First-principles data

formula; space group; theory; magnetic moment [Bohr magnetons per atom]
BN; R3m; vdW-DF-cx; 0.0
TlCa2SbTe4; Cmmm; r²SCAN; 0.0
HgGa2S4 (mercury gallium sulfide); No. 82; HSEsol; 0.0
K2AgCuF6 (potassium silver copper fluoride); No. 14; r2SCAN+rVV10; 0.0